Calculated properties

one H atom filling a single Ru vacancy 2.1 Å beneath the Al/Ru-terminated (110) facet of RuAl, H sits at the side of the vacancy, whose formation is included by rev-vdW-DF2 -> H z-coordinate relative to the top atoms of the clean slab (positive towards vacuum) -2.13 Å, off-site relaxation distance of hydrogen 1.30 Å, distance from the hydrogen atom to its nearest ruthenium neighbor 1.65 Å, net charge on hydrogen (Bader partitioning) -0.45 e, maximum host-atom displacement Δr_max 0.13 Å
one H atom filling a single Rh vacancy 0.2 Å beneath the Al/Rh-terminated (110) facet of RhAl, H sits at the side of the vacancy, whose formation is included by rev-vdW-DF2 -> H z-coordinate relative to the top atoms of the clean slab (positive towards vacuum) 0.97 Å, off-site relaxation distance of hydrogen 2.17 Å, distance from the hydrogen atom to its nearest rhodium neighbor 1.71 Å, distance from the hydrogen atom to its nearest aluminum neighbor 1.88 Å, net charge on hydrogen (Bader partitioning) -0.43 e, maximum host-atom displacement Δr_max 0.11 Å
subsurface interstitial H under the Si/Ti-terminated Ti5Si3(0001) surface, the most weakly bound atom of an adsorbed layer of 10.4 H atoms/nm² (5 per cell), with the others left on the surface, most stable site 2.15 to 4.3 Å deep by rev-vdW-DF2 -> H z-coordinate relative to the top atoms of the clean slab (positive towards vacuum) -3.88 Å, distance from the hydrogen atom to its nearest titanium neighbor 2.21 Å, shortest distance from this hydrogen atom to another hydrogen atom of the layer 4.40 Å, net charge on hydrogen (Bader partitioning) -0.66 e
H-doped Ru(101̄0) (one substitutional dopant, site 0.7 Å below the surface), H sits at the side of the vacancy, whose formation is included by rev-vdW-DF2 -> H z-coordinate relative to the top atoms of the clean slab (positive towards vacuum) 1.05 Å, off-site relaxation distance of hydrogen 2.34 Å, distance from the hydrogen atom to its nearest ruthenium neighbor 1.81 Å, net charge on hydrogen (Bader partitioning) -0.26 e, maximum host-atom displacement Δr_max 0.06 Å